At the AM05 level, a Ru-for-Mo substitution in a sheet of ordered W$_{0.5}$Mo$_{0.5}$O$_2$ (substitution level 1/6) shows a theoretical widest gap near the Fermi level of 0.486 eV and a theoretical gap between filled and empty levels of 0.198 eV. When SiO2 (amorphous) is measured, the ionisation energy is 9.4 eV. According to DFT-PBEsol, the (1 1 0) face of SiO$_2$ in I$\bar{4}$, No. 82 (18.8 Å thin film) has an ionization potential of 8.11 eV.